Formula  Space group  Theory  Remark  Atomic volume [A^3/atom]
ordered NaMo₀.₅W₀.₅In₂F₆  I4/mmm, tetragonal  r2SCAN meta-GGA  doubtful: the cells may be in different spin or electronic states, so their differences needn't come from the stated change  15.9
Ru₃Ta₂La  P4/mmm, tetragonal  DFT (PBEsol)  -  17.5
TiZr₂N₂  C2/m, monoclinic  r2SCAN+D3(BJ)  -  13.3
Zr3Ti5Au2Ag2  Imm2  EAM (force field)  doubtful: it relaxed to a cell whose proportions differ from the given one's by over 8%  19.3
Zn₄Pd₃Mg₂  C2/m, monoclinic  r2SCAN meta-GGA  -  14.8
Ti₂Y₂O₅S₂  I4/mmm, tetragonal  PET-OMAD-S (machine-learned potential)  -  14.5
ordered Hf₀.₅Ti₀.₅PdGe₂  P4mm, tetragonal  DFT (PBEsol)  -  16.0
Pb₆S₂TeSe₃  C2, monoclinic  HSE06 hybrid DFT  -  29.3
FeNb₄Ta  C2/m, monoclinic  r2SCAN meta-GGA  -  17.0
InK₄Br₂Cl₃  C2/m, monoclinic  HSE06 hybrid DFT  -  34.3
ZnBeSiGeAs₄  I-4, tetragonal  Hartree-Fock  -  21.5
AgMoSr₂O₆  C2/m, monoclinic  PET-OMat-S (machine-learned potential)  -  14.2